Simulation summary

Crystal, Symmetry, Theory, Remark, Energy of mixing from HfZr3S8 and HfZr3Se8 in the C222 structure [meV/atom]
HfZr3Se4S4, C2, revTPSS, doubtful: it includes the strain energy of another functional's geometry, 16.33